formula & symmetry & system & theory & remark & highest zone-center phonon frequency [cm-1] \\
\hline
zinc-blende MgSe & - & +2.4% equibiaxial strain in (111) & DFT-PBEsol & without LO-TO splitting & 261 \\
Cs2NaNbSe4 & I-42m & - & DFT (LDA) & without LO-TO splitting & 316 \\
BaLaRu2Ge2 & P4mm & - & hybrid DFT (HSE06) & without LO-TO splitting & 266 \\
Rb4ZnAs2 & R-3m & - & DFT-PBEsol & without LO-TO splitting & 322 \\
Ba2Cu3AgO4 & C2/m & uniaxial strain ε = +2% along [010] & DFT-PBEsol & without LO-TO splitting & 628 \\
La2GaCoO6 & R-3 & - & DFT-PBEsol & without LO-TO splitting & 705 \\
Al3B3As4Sb2 & P3m1 & +1.5% biaxial (0001) strain at constant perpendicular cell length & DFT-PBEsol & without LO-TO splitting & 594 \\
CaBi2O6 & P-31m & -0.5% equibiaxial strain in (0001) & DFT-PBEsol & without LO-TO splitting & 564 \\
Pt3Ag2Cu & P-3m1 & +2% uniaxial strain along [11-20], other dimensions held & DFT-PBEsol & without LO-TO splitting & 236 \\
HfNi2P2 & P-3m1 & - & hybrid DFT (HSE06) & without LO-TO splitting & 377 \\
RuPtCuAl & F-43m & - & HISS & without LO-TO splitting & 315 \\
CsCl-type RhAl & - & +1% equibiaxial strain in (111) & PET-OMat-S (machine-learned potential) & without LO-TO splitting & 281 \\
CdZn4S3Te2 & R3m & +1.5% equibiaxial strain in (11-20) & DFT (r2SCAN) & without LO-TO splitting & 322 \\
WCuSe2 & P6_3mc & - & DFT-PBEsol & without LO-TO splitting & 279 \\
In3GaN2As2 & Cm & +1% biaxial (010) strain at constant perpendicular cell length & DFT-PBEsol & without LO-TO splitting & 512 \\
Cd2ZnSeTe2 & I-4m2 & - & DFT-PBEsol & without LO-TO splitting & 186 \\